Calculated properties

According to HSE06, a film with its surfaces parallel to the (100) planes of AgBr$_2$Cs (about 10 Å thick, with lithium in place of the outermost silver) has a CBM depth below vacuum of 2.10 eV.